Simulation summary

| crystal | method | remark | closest Ni(ads)–Al(surf) contact [Å] | minimum Ni(ads)-Ni(surf) bond distance [Å] | closest N(ads)–Al(surf) contact [Å] | closest C(ads)–Al(surf) contact [Å] | closest Cl(ads)–Al(surf) contact [Å] | maximum C-N bond length within the adsorbate [Å] |
|---|---|---|---|---|---|---|---|---|
| Ni(CH$_{3}$N(CH$_{3}$)CH$_{2}$CHN(CH$_{3}$)CH$_{3}$)Cl$_{2}$ on Al-terminated NiAl(100) | rev-vdW-DF2 | some starts fell apart, so it may be short-lived | 2.36 | 2.71 | 2.08 | 2.12 | 2.26 | 1.54 |